Computed values

- Rb2MnFeC6N6 [Fm-3m, cubic]: PBEsol formation energy -0.16 eV atom⁻¹
- PbO2 [I41/amd], +2% biaxial strain in the (100) plane: r2SCAN c lattice constant 10.96 Å, volumetric mass density 8.078 g/cm^3, average nearest-neighbor distance ⟨dNN⟩ 2.164 Å, shortest bond length from O to its first coordination sphere 2.160 Å, longest O–X distance (X = first-shell neighbor) 2.217 Å, lattice strain perpendicular to the (100) planes -1.589 % [experimental value: unstrained PbO2 (plattnerite, rutile type, P42/mnm): density = 9.56 g/cm³]
- Sr2Pd4As3Bi [P-4m2, tetragonal]: PET-MAD-S 1.6 (machine-learned potential) (remark: without LO-TO splitting) maximum zone-center phonon frequency (no LO-TO splitting) 215 cm⁻¹
- ordered MgSn0.5Si0.5As2 [I-42m, tetragonal]: HSE06 calculated energy band gap 0.79 eV